compound & symmetry & case & expt. & theory & calculated band-gap energy [eV] \\
\hline
monoclinic Pd$_{6}$Au$_{5}$Ag & No. 10 & - & - & DFT (r2SCAN) & 0.0 \\
Be2Zn3Se5 & R3m & - & - & DFT-PBEsol & 1.9 \\
tetragonal CaFeSb$_{2}$ & No. 129 & P = 2 GPa & - & DFT-PBEsol & 0.0 \\
tetragonal Pt$_{4}$Se & No. 114 & - & - & MS-PBEl & 0.0 \\
orthorhombic Ti$_{3}$Rh$_{6}$SnGe$_{2}$ & No. 71 & - & - & hybrid DFT (HSE06) & 0.0 \\
monoclinic Zr$_{4}$AlIn & No. 8 & - & - & hybrid DFT (HSE06) & 0.0 \\
orthorhombic Ru$_{4}$SiGe & No. 31 & - & - & DFT-PBEsol & 0.0 \\
monoclinic B$_{6}$As$_{5}$Sb & No. 8 & - & - & hybrid DFT (HSE06) & 1.5 \\
monoclinic Hf$_{3}$RhCo$_{4}$Ir$_{4}$ & No. 10 & at the lattice parameters of Ti$_{3}$RhCo$_{4}$Ir$_{4}$ & - & DFT (r2SCAN) & 0.0 \\
tetragonal TiNi$_{5}$Cu$_{2}$ & No. 139 & (001) in-plane biaxial strain of -0.8% & - & hybrid DFT (HSE06) & 0.0 \\
In2B3N5 & I-4m2 & - & - & hybrid DFT (HSE06) & 1.7 \\
Si7C6Ge & R3m & at 2 GPa & - & GFN1-xTB (tight binding) & 0.0 \\
tetragonal Ti$_{4}$CuAl & No. 123 & (110) in-plane biaxial strain of +0.75% & - & vdW-DF3-opt1 & 0.0 \\
tetragonal Mg$_{4}$Ta$_{2}$Pd$_{3}$Ir$_{3}$ & No. 123 & - & - & HSE12s & 0.0 \\
trigonal Ge$_{4}$Sn$_{2}$SeTe$_{5}$ & No. 156 & - & - & hybrid DFT (HSE06) & 0.5 \\
cubic YRu & No. 221 & uniaxial [111] strain of -2.25% & - & MN12-SX & 0.0 \\
MoB & I41/amd & +3% uniaxial strain along [001] & unstrained MoB (α, I41/amd): band gap = 0 eV (metallic, no gap) & hybrid DFT (HSE06) & 0.0 \\
orthorhombic PtCu$_{3}$Al & No. 44 & [001], [100] shear strain component = +3.38% & - & hybrid DFT (HSE06) & 0.0 \\
beta-MoSi$_{2}$ & No. 180 & - & - & hybrid DFT (HSE06) & 0.5 \\
cubic NbMoRuNi & No. 216 & - & - & hybrid DFT (HSE06) & 0.0 \\
tetragonal Ca$_{2}$Ir$_{4}$InGe$_{3}$ & No. 115 & uniaxial [001] strain of -1.2% & - & OFR2 & 0.0 \\
monoclinic Fe$_{2}$RuNi$_{2}$Cu & No. 5 & parallel spin configuration & - & hybrid DFT (HSE06) & 0.0 \\
SrY4Se5 & R-3m & +2.25% shear strain between [0001] and [1-100] & - & DFT (r2SCAN) & 0.0 \\
trigonal Rh$_{2}$Pd & No. 164 & - & - & DFT (r2SCAN) & 0.0 \\